{"compound": "amorphous Si3N4 with 4.3 NH2 and 4.3 NH per nm²", "system": "reaction N-H* + HfCp(NMe2)3 → N-Hf(C5H5)(NMe2)2* + HNMe2 (HfCp(NMe2)3 = (cyclopentadienyl)tris(dimethylamido)hafnium) at a full inhibitor layer of 1,2,4-triazole (bound by triazole + NH2* → C2H2N3* + NH3; 3.4 per nm²), 1.16 nm² cell, gas at 10 Pa", "method": "transition-state theory on optB88-vdW//r²SCAN+rVV10", "remark": "not checked against measurements; an unconfirmed saddle; its edge-sharing tetrahedra may be unusually reactive; one patch of a glass that a learned potential made; the separated products may be too high; the slab has a lower form; with estimated vibrations", "log10(net TOF / s⁻¹) at 150 °C, without competing reactions": 0.5, "log10(net TOF / s⁻¹) at 250 °C, without competing reactions": -0.3, "log10(net TOF / s⁻¹) at 350 °C, without competing reactions": -0.9}
{"compound": "non-crystalline SiO2 with 4.1 surface OH groups per square nanometer", "system": "reaction [C2H3O2]* + Zr(NMe2)4 → NMe2* + [C2H3O2]Zr(NMe2)3 (Zr(NMe2)4 = tetrakis(dimethylamido)zirconium) at a full inhibitor layer of acetic acid (bound by AcOH + OH* → C2H3O2* + H2O; 3.4 per nm²), 1.45 nm² cell, gas at 10 Pa", "method": "transition-state theory on r²SCAN+rVV10", "remark": "not checked against measurements; from a constrained structure, not a true saddle; one patch of a glass that a learned potential made; the slab has a lower form; with estimated vibrations", "log10(net TOF / s⁻¹) at 150 °C, without competing reactions": 2.9, "log10(net TOF / s⁻¹) at 250 °C, without competing reactions": 1.4, "log10(net TOF / s⁻¹) at 350 °C, without competing reactions": 0.3}